Computed values

| compound | system | method | remark | initial-state contribution to the O 1s binding energy shift from the average over O atoms in the defect-free film [eV] | initial-state oxygen 1s core-electron binding energy minus that of the same atom without the defect [eV] |
|---|---|---|---|---|---|
| a-InGaZnO4 (low density, 5.24 g/cc) | O atom (bonded to 1 In, 1 Ga and 1 Zn; 2.52 Å from the defect) at interstitial H (charge -1; as H on metal; nearest metals Ga at 1.6 Å, Ga at 1.8 Å, Ga at 2.6 Å, Zn at 2.7 Å and Zn at 3.4 Å) | r²SCAN | not checked against measurements; a learned potential made the glass; usually not the lowest form at this charge; without the cell's charged background, about 0.2 eV higher per unit of positive charge; with the core hole its sign may differ | -0.39 | -0.25 |